GaIn₅P₆ in #115; HSE; theoretical smallest direct gap: 1.526 eV
Pb₃SSe₃Sn in #8; RS-DDH+SOC; theoretical smallest direct gap: 0.401 eV
Au₂S₃Si in #9; evGW@r2SCAN; theoretical smallest direct gap: 2.994 eV
PbSnTe₂ in #160, -2.4% uniaxial strain along [1-100]; WC; theoretical smallest direct gap: 0.971 eV
black orthorhombic CsI₃Pb; HSE; theoretical smallest direct gap: 3.307 eV
Cd₂Pb₂S₃Te in #8, +1.6% uniaxial strain along [010], other dimensions held; PBE0; theoretical smallest direct gap: 2.382 eV
BaMg₂O₃ in #71, -0.75% biaxial strain in the (010) plane; HSE; theoretical smallest direct gap: 4.967 eV
Mg₅S₃Te₂ in #119; HSE; theoretical smallest direct gap: 2.927 eV